First-principles data

PtAu [R-3m] by LDA → N(E) within ~0.4 eV of EF 0.695 states/eV per atom
NbSnTe3Se [No. 6] by r2SCAN+rVV10 → N(E) within ~0.4 eV of EF 0.387 states/eV per atom
NaCrSe2 [R3m], (11-20) surface, 9.3 Å film by HSE03 → VBM depth below vacuum 4.77 eV
ZnGa2SiAs4 [I-42m], Ge substituting for Ga, 1 in 10 by HSE06 → calculated maximum bandgap in the neighbourhood of the Fermi energy 1.324 eV, calculated HOMO-LUMO gap 0.000 eV
orthorhombic BaVS3(010) surface, thickness t = 11.4 Å by PBEsol → work function 3.45 eV
Sr2Ag2ZrS5(010) surface [No. 12], thickness t = 5.8 Å by HSE06 → surface energy γ 0.77 J/m2
PbO2(100) surface [No. 62], thickness t = 12.2 Å by r2SCAN → ⟨dNN⟩ 2.193 Å, z_max − z_min of the slab's atomic positions 10.24 Å, shortest interatomic distance d_min 2.164 Å
TiPtNiZn [I-4m2], Ta substituting for Ti, 1 in 8 by r2SCAN → unit-cell parameter a 3.871 Å, c-axis lattice parameter 7.268 Å, mean distance between the dopant and its 12 nearest neighbours 2.695 Å, per-atom volume change ΔV/V0 0.727 %
AuI [No. 67] by LDA → calculated maximum bandgap in the neighbourhood of the Fermi energy 1.234 eV, calculated HOMO-LUMO gap 1.234 eV
In7Te10 [No. 155], germanium incorporated on the tellurium sublattice (GeTe) (site 5 of 5), substitution level 1/20 by LDA → calculated maximum bandgap in the neighbourhood of the Fermi energy 0.559 eV, calculated HOMO-LUMO gap 0.559 eV
MgAgO2 [No. 65] by PBEsol → calculated VBM–CBM gap 0.00 eV
W2MoS4Te2, neutral tellurium-on-sulfur antisite defect (TeS) (site 4 of 4) in a sheet, 27-atom supercell by HSEsol (remark: doubtful) → VBM depth below vacuum 5.21 eV